First-principles data

| Formula | Space group | System | Method | Remark | Result |
|---|---|---|---|---|---|
| tetragonal intermetallic Nb$_{5}$Re$_{2}$Os | I4/mmm, #139 | O$_{i}$ | r2SCAN | - | binding energy of one added O atom 1.47 eV; volume that one added O atom takes up 8.3 Å³; change of the cell's net moment with one O atom added 0.00 μB |
| C15 NbCo$_{2}$ | Fd$\bar{3}$m, #227 | O$_{i}$ | r2SCAN | in a cell of 12 atoms | binding energy of one added O atom 1.88 eV; volume that one added O atom takes up 9.7 Å³ |
| hexagonal zirconium germanide Zr$_{5}$Ge$_{4}$ | P6$_{3}$/mcm, #193 | O$_{i}$ | LDA | - | binding energy of one added O atom 2.63 eV; volume that one added O atom takes up 10.4 Å³; change of the cell's net moment with one O atom added 0.00 μB |
| orthorhombic titanium iridium germanide TiIrGe | Pnma, #62 | O$_{i}$ | r2SCAN | - | binding energy of one added O atom 1.79 eV; volume that one added O atom takes up 8.8 Å³; change of the cell's net moment with one O atom added 0.00 μB |
| monoclinic niobium vanadium boride Nb$_{11}$VB$_{12}$ | Pm, #6 | O$_{i}$ | r2SCAN | sensitive to the k-mesh | binding energy of one added O atom 0.73 eV |
| orthorhombic Gd$_{2}$FeSbO$_{7}$ | Imma, #74 | O$_{i}$ | r²SCAN+U | - | binding energy of one added O atom -1.00 eV; volume that one added O atom takes up 10.3 Å³; change of the cell's net moment with one O atom added 0.00 μB; size of the change of volume on adding one O atom 10.3 Å³ |
| hexagonal intermetallic Ti$_{5}$AlSn$_{3}$ | P6$_{3}$/mcm, #193 | O$_{i}$ | r2SCAN | - | binding energy of one added O atom 2.63 eV; volume that one added O atom takes up 11.1 Å³; change of the cell's net moment with one O atom added 0.28 μB |
| Ti2Ge | Pnma | interstitial O | r2SCAN | - | binding energy of one added O atom 3.93 eV; volume that one added O atom takes up 4.5 Å³; change of the cell's net moment with one O atom added 2.84 μB |
| triclinic Cs$_{11}$Sb$_{3}$O$_{13}$ | P$\bar{1}$, #2 | O$_{i}$ | r2SCAN | - | binding energy of one added O atom 1.17 eV; volume that one added O atom takes up 13.4 Å³; change of the cell's net moment with one O atom added 0.00 μB |
| CrB-type NbB | - | O$_{i}$ | r2SCAN | - | binding energy of one added O atom 0.14 eV; volume that one added O atom takes up 9.9 Å³ |
| orthorhombic titanium gallium germanide Ti$_{4}$GaGe | Pmma, #51 | O$_{i}$ | r2SCAN | - | binding energy of one added O atom 3.72 eV; volume that one added O atom takes up 8.4 Å³; change of the cell's net moment with one O atom added -3.05 μB |